{"compound": "Ge2MoSi4W2", "space_group": "Cm", "method": "AM05", "computed bandgap energy [eV]": 0.00}
{"compound": "C2SiV", "space_group": "P63mc", "system": "-1.5% [1-100] uniaxial strain", "method": "r²SCAN+rVV10", "computed bandgap energy [eV]": 0.00}